According to harmonic transition-state theory on RPBE//rev-vdW-DF2, the reaction Rh(Me-amd)(CO)2* → Rh(CH3NC(CH3)NCH2)(CO)2* + H* on Rh(111) (Me-amd: N,N'-dimethylacetamidinate) has a base-10 logarithm of the forward reaction rate constant in s⁻¹ at 200 °C of 10.9, a base-10 logarithm of the forward reaction rate constant in s⁻¹ at 300 °C of 11.5, a base-10 logarithm of the forward reaction rate constant in s⁻¹ at 400 °C of 11.9 and a log10 of the reactive sticking probability at 300 °C of -0.7.
At the DFT-PBEsol level, the 4-formula-unit SrTiO3 perovskite supercell with 1 La substituted for Sr and 1 Al for Ti (lowest arrangement found, (001) film at +2% biaxial strain, space group P1, pseudocubic axes a ≤ b) (remark: not checked against measurements; for one orientation of the dopants) shows a lattice constant a of 3.937 Å, a unit-cell edge length b of 3.937 Å, a c-axis length of 3.810 Å, a V/Z of 59.06 Å³, an average cation–anion–cation bond angle between linked octahedra of 168.1 degrees and a largest absolute difference between a cell angle and 90° of 0.1 degrees.
At the r²SCAN+rVV10//rev-vdW-DF2 level, Ru(CH3C(O)CHC(CH2)O)(acac)2 adsorbed on Ru(10-15) (acac: acetylacetonate) (remark: the same calculation in rev-vdW-DF2 missed its lab check) shows a formation energy ΔEf with respect to solid ruthenium and gaseous CH4, H2O and H2 of 12.36 eV.
According to r²SCAN+rVV10, a slab of hexagonal wurtzite GaN(0001) in contact on both sides with the Ti-terminated surface of short-circuited TiB2(0001) electrodes (8 cation planes thick, AlB2-type TiB2 strained to fit the film, abrupt single-domain model, planes counted from the interface that the polarization points away from) (remark: not checked against measurements; the electrode is strained by up to 5.2%) has an out-of-plane polar cation–anion displacement δz in cation plane 7 of 0.68 Å and an out-of-plane polar cation–anion displacement δz in cation plane 8 of -0.99 Å.
According to LAK on r²SCAN geometries, an O atom (bonded to 2 In and 2 Zn; 3.29 Å from the defect) at interstitial H (charge +1; as a hydroxyl; nearest metals Zn at 2.6 Å, In at 2.6 Å, In at 2.6 Å, Zn at 3.0 Å and Ga at 3.0 Å) in a-In–Ga–Zn–O with cation ratio In:Ga:Zn = 2:1:1 (remark: such values missed their lab check; a learned potential made the glass) has a ¹⁷O quadrupolar coupling constant C_Q of 1.62 MHz.
At the rev-vdW-DF2 level, Al-terminated RuAl(100) with one Ru atom 4.3 Å below the surface replaced by Hf (remark: this method missed its lab check on pure metals) shows an E_f(Hf_Ru) with respect to solid Hf and Ru of 0.10 eV.
According to r²SCAN+rVV10//rev-vdW-DF2, Ir(CH2CHCH2)(CO)* decomposition to Ir(CO)* + CH2CHCH2* on an Si-terminated IrSi(011) slab with axes labelled so that b < a < c (remark: this method puts whole depositions too far uphill) has a reaction energy E_rxn, non-interacting separate adsorbates of -0.11 eV.
At the vdW-DF2 level, SiMe2(NMe2)2 adsorbed on bare Ti(0001) (coverage 0.84 per nm², reacted: split into SiC4H10N (on Ti), 2 × H (on Ti) and C2H6N (on Ti), 1 Si-N and 2 C-H bonds opened) (remark: the same calculation in r2SCAN+rVV10 missed its lab check; other products may be lower) shows an E_ads for reactive adsorption from the gas phase (negative if exothermic) of -3.16 eV.
At the DFT-r2SCAN level, an O atom (bonded to 3 In and 1 Ga; 2.67 Å from the defect) at interstitial H (charge +1; as a hydroxyl; nearest metals In at 2.5 Å, In at 2.7 Å, Ga at 2.7 Å, In at 2.8 Å and In at 2.9 Å) in a-In–Ga–Zn–O with cation ratio In:Ga:Zn = 10:1:1 (remark: not checked against measurements; a learned potential made the glass; includes a lasting rearrangement of the glass; without the cell's charged background, about 0.2 eV higher per unit of positive charge; with the core hole its sign may differ) shows an O 1s binding energy shift in the initial-state approximation, relative to the O mean in the pristine film of -0.15 eV and an O 1s binding energy shift in the initial-state approximation, relative to the same atom without the defect of 0.16 eV.
At the rev-vdW-DF2 level, an adlayer of atomic Mo on Mo/Si-terminated tetragonal MoSi2(110) (1.25 nm² cell) (remark: at best metastable in rev-vdW-DF2) shows a Φ at 17.6 adsorbates per nm² of 4.18 eV and an average QTAIM (Bader) charge per adsorbate at 17.6 nm⁻² of 0.02 e.
According to RPBE//r²SCAN+rVV10, the removal of one surface atom as SiCl4(g) on H-passivated Si(110) slab, one H per top Si atom, with 3.2 HCl per square nanometre adsorbed on it (1.25 nm² cell) (remark: not checked against measurements; a rebuilt layer, which a real surface needn't reach; an upper bound) has a removal energy at the easiest site found, with any ligands taken from the surface of 1.65 eV.
At the HSE06 on r²SCAN geometries level, an O atom (bonded to 1 In and 2 Ga; 3.48 Å from the defect) at interstitial H (charge -1; as a hydroxyl; nearest metals Zn at 2.4 Å, Ga at 2.5 Å, Ga at 2.7 Å, Zn at 2.9 Å and Zn at 2.9 Å) in InGaZnO4 with an amorphous structure (remark: such values missed their lab check; a learned potential made the glass; it may ionize in a larger cell; metals trap two of the electrons, and in HSE06 such forms are almost never as stable as charge +1) shows a ¹⁷O quadrupolar coupling constant C_Q of 5.30 MHz.